Simulation summary

H on an interstitial site of the Al-terminated θ-CuAl2(001) / Ta-terminated WC-type TaN(0001) coincidence interface, area per solute 1.08 nm², supercell with 3:15 surface cells, rotation angle 15°, in-plane strains in TaN of 0.1% and -3.7%; RPBE (remark: not checked against measurements; an idealized interface, with no sites tried inside the TaN); segregation energy at the most stable site, relative to an interstitial site in bulk CuAl2 (negative = favourable) -0.31 eV